## amorphous HfO2 with 6.7 F atoms/nm², C atom (bonded to 3 H and N; one of 8 alike) of intact adsorbed Hf(NMe2)4, adsorbate coverage of 0.84 per nm²
r²SCAN on r²SCAN+rVV10 geometries results
remark: one small patch, and a learned potential made the glass; the surface is metastable, as it has a lower form
net Bader charge of the carbon atom in the ground state: 0.41 e
Bader charge on C in the core-hole state, including the charge of the hole: -0.73 e
adsorbate's uptake of Bader electrons in response to core ionisation (overstates the charge transfer): 0.11
full span of initial-state C 1s XPS shifts within the set of like atoms (highest − lowest): 0.57 eV